With r2SCAN ΔSCF on r2SCAN+rVV10 geometries, we obtain for a surface Cu atom (bonded to 8 Cu, and to Ru of the adsorbate; level with the adsorbate-free surface's top heavy atom; one of 3 alike) beside intact adsorbed Ru(EtCp)2 on bare (100)-oriented copper surface (adsorbate coverage of 0.99 per nm²) (remark: its lab check passed, but had no case like this; partly dissociated, with a bond stretched by over 18%) a BE(Cu 2p3/2) relative to the Fermi edge with single-line experimental calibration of 932.50 eV, a copper 2p3/2 core-electron binding energy shift (ΔCEBE) from the same level in the substrate of -0.30 eV, an initial-state contribution to the substrate-referenced copper 2p3/2 binding-energy shift of -0.40 eV and a Cu 2p3/2 final-state shift vs. the substrate line of 0.10 eV.
With LC-ωPBE-D3(BJ)/SMD//B3LYP-D4, we obtain for Ge(OH)3-GeH3 as a germanium cluster model, Ge-Ge bond oxidized by H2O2(aq) with HCl(aq) (3 additional explicit water molecules, 1 M preassociated etchant, stepwise oxidation) (remark: this method missed its lab check; a lower path may exist; ωB97M-V's barriers for Ge and SiGe are far above those from measured etch rates) a Gibbs free energy barrier at 25 °C (largest rise from the reactants or any preceding minimum) of 156.7 kJ mol⁻¹ and a log₁₀(k_TST/s⁻¹) per bond (25 °C, [preassociated etchant] = 1 M) of -14.7.
Calculations on a PtSe2/CuGaP2Se6 heterostructure (monolayer on polar monolayer) (√3×√3 on 1×1, 30° twist, polar layer lattice-matched by strain, its polarization P directed away from PtSe2, contact at its Cu-free surface) with HSE06 on r2SCAN+rVV10 geometries (remark: not checked against measurements) yield a valence band offset (PtSe2 VBM minus polar-layer VBM) of 0.442 eV, an E_VBM(PtSe2) − E_vac(below the polar layer) of -5.622 eV, a conduction band offset of PtSe2 relative to the polar layer of 0.597 eV and a conduction-band minimum (CBM) energy of PtSe2, with the vacuum level below the polar layer set to zero of -3.657 eV.
Calculations on an ordered monolayer of the carboxylic acid C11H5F17O2 (R-COOH → RCOO* + H*, R = 1H,1H,2H,2H-perfluorodecyl, H* on a surface anion) on clean rutile GeO2(110) slab with BEEF-vdW on rev-vdW-DF2 geometries (remark: not checked against measurements; sensitive to the slab's thickness; a small difference, which magnifies errors) yield a grafting energy per additional molecule between grafting densities of 2.24 and 2.80 nm⁻² (negative = favourable) of -2.6 eV and a grafting energy per additional molecule between grafting densities of 2.80 and 3.74 nm⁻² (negative = favourable) of -0.9 eV.
Calculations on Hf(CH3O)(CH3) adsorbed on Hf/N-terminated HfN(100) with r2SCAN+rVV10//rev-vdW-DF2 (remark: the same calculation in rev-vdW-DF2 missed its lab check) yield an E_f (vs. Hf(s), CH4(g), H2O(g), H2(g)) of -0.51 eV.
Calculations on the second transition state in Si-O bond breaking of Si(OH)3-OSiH3 (a SiO2 cluster) by H3O⁺-driven acid hydrolysis in water (6 further explicit waters, etchant at 1 mol/L, associative path; at this point: Si-O breaks and 2 H transfers) with B3LYP-D4/C-PCM yield a Si–O distance to the leaving group of 1.959 Å and a magnitude of the unstable-mode frequency of 621 cm⁻¹.
With optB88-vdW//rev-vdW-DF2, we obtain for the aluminum–Br bond-breaking step Al(CH3CH(CH2)CH3)Br* → Al(CH3CH(CH2)CH3)* + Br* on the Al-terminated D023 ZrAl3(110) slab (remark: the same calculation in rev-vdW-DF2 missed its lab check) a barrier height from the adsorbed reactant to the transition state of 0.11 eV.
With DFT-r2SCAN, we obtain for P substituting for the Ge atom at a dangling-bond site (three Ge back bonds) near the GeO2/Ge(001) interface (located in Ge, interface 2 at a distance of 1.4 Å) (remark: one site in one model; shallow levels aren't counted) an equilibrium charge state for any Fermi level position in the Ge gap of 0.00 e.